Formula, Space group, System, Theory, Remark, Result, measured
Nb₂WAlC₂, #156, "Mo_W defect (3-fold site), 1 in 8", PBEsol, doubtful: the cell may not be fully relaxed, density of electronic states g(E) within roughly 0.4 eV on either side of the Fermi level 0.413 states/eV per atom, -
Ta3FeCo7Sn, R3m, -, PET-OMat-S (machine-learned potential), -, volume per atom 12.9 Å³ per atom, -
Sc2CrC2, C2/m, "Nb substituting for Sc (4-fold site), 1 in 12", OFR2, -, density of electronic states g(E) within roughly 0.4 eV on either side of the Fermi level 0.583 states/eV per atom, -
ZrCoSi(100) surface, #129, 9.3 Å film, HSE06, doubtful: it includes the strain energy of another functional's geometry, surface energy per unit area 2.55 J/m2, -
ZrTi₆Ge₄(0001) surface, #166, 14.0 Å film, vdW-DF2, doubtful: it includes the strain energy of another functional's geometry, surface energy per unit area 1.30 J/m2, -
Sr₂Ir₂Si(010) surface, #15, 9.2 Å film, r2SCAN, -, electron work function 2.90 eV, -
NbPdSi, #62, "Pt_Pd defect, 1 in 8", HSE12, -, density of electronic states g(E) within roughly 0.4 eV on either side of the Fermi level 0.357 states/eV per atom, -
ordered Sc₀.₇₅Ga₀.₂₅N, #15, -, r2SCAN, -, effective mass of electrons 0.37 m_0, -
Y₄PdZn₂Al(101̄0) surface, #166, 5.7 Å film, r2SCAN, -, average nearest-neighbor distance 2.903 Å; slab thickness d between the centres of the outermost atoms 4.485 Å; smallest interatomic separation 2.733 Å, -
Mg₄SiGeO₈, #156, -, LDA, -, direction-averaged hole mass mh (harmonic mean) 3.579 m_0; formation energy referenced to the P3̄m1 phases of Mg₂SiO₄ and Mg₂GeO₄ 1.693 meV per atom, -
V₂Pt(001) surface, #69, 5.9 Å film, PBEsol, -, surface energy per unit area 3.44 J/m2, -
Sc₃As₂(010) surface, #62, 7.7 Å film, PBEsol, -, electron work function 3.52 eV, -
HfTiNbN₃(112̄0) surface, #156, 4.6 Å film, BLYP, doubtful: it includes the strain energy of another functional's geometry, surface energy per unit area 2.15 J/m2, -
Na₂ZrCl₆, #148, "two-dimensional crystal, 2 layers", HSE06+D3(BJ), -, computed electronic band gap 5.13 eV, -
WInO₄, #65, -, PBEsol, -, volume per atom 12.0 Å³ per atom, -
Sc₄PdAg₃, #123, -, PBEsol, -, density of electronic states g(E) within roughly 0.2 eV on either side of the Fermi level 0.837 states/eV per atom; Voigt–Reuss–Hill shear modulus 33.87 GPa; E_Hill 91.22 GPa; single-crystal elastic constant C11 130.1 GPa; single-crystal elastic constant C12 83.68 GPa; single-crystal elastic constant C13 85.25 GPa, -
CsCaSbCl₆(112̄0) surface, #149, 10.5 Å film, HSE06, -, VBM depth below vacuum 7.31 eV, -
Cs₂TiBr₅I(100) surface, #107, 15.3 Å film, LDA, doubtful: it includes the strain energy of another functional's geometry, surface energy per unit area 0.13 J/m2, -
In₂Ga₂BAs₅(100) surface, #119, 7.9 Å film, r2SCAN, -, VBM depth below vacuum 4.70 eV, -
Hf₃Sn₂S₇Se₃, #156, "Te_Se defect (site 1 of 3), 1 in 9", r²SCAN+D3(BJ), -, computed largest spacing between adjacent energy levels near the Fermi level 0.494 eV; computed E_gap (HOMO-LUMO) 0.494 eV, -
SrZn₂In(112̄0) surface, #160, 6.6 Å film, PBEsol, doubtful, density of electronic states g(E) within roughly 0.2 eV on either side of the Fermi level 0.531 states/eV per atom, -
Sc₂FePt(110) surface, #123, 6.7 Å film, HSE06, doubtful: it includes the strain energy of another functional's geometry, surface energy per unit area 0.98 J/m2, -
Mn₃Cr₃Fe₅Si₅, #160, -, TM, doubtful, net spin moment 0.19 μB per atom, -
Ca₄ZnO₅(110) surface, #79, 10.4 Å film, SevenNet-l3i5+D3(BJ) (machine-learned potential), -, surface energy per unit area 1.44 J/m2, -
Sn₂O₃, #12, -, r²SCAN+D3(BJ), -, computed largest spacing between adjacent energy levels near the Fermi level 1.576 eV; computed E_gap (HOMO-LUMO) 1.576 eV, -
Sc₄ZrPd₅, #123, -, PBEsol, -, volume per atom 17.5 Å³ per atom, -
Au2Cu, I4/mmm, "Ga substituting for Au, 1 in 18", PBEsol+D3(BJ)-ATM, -, substitutional energy -0.33 eV, -
Sc₃Zr, #187, -, HSE06, -, density of electronic states g(E) within roughly 0.4 eV on either side of the Fermi level 1.260 states/eV per atom, -
Cs2GeF2Cl4, I4/mmm, "(100) surface, 7.0 Å film", HSE06, -, EA 2.70 eV, -
CaMgCu, Pbcm, "(100) surface, 11.4 Å film", HSEsol, -, electron work function 2.87 eV, -
PtAgBi₂(112̄0) surface, #164, 8.9 Å film, HSE06, -, computed electronic band gap 0.00 eV, -
ZnO(001) surface, #62, 13.0 Å film, LDA, -, VBM depth below vacuum 5.73 eV, ZnO (P63mc): ionisation energy = 8 eV (approximate)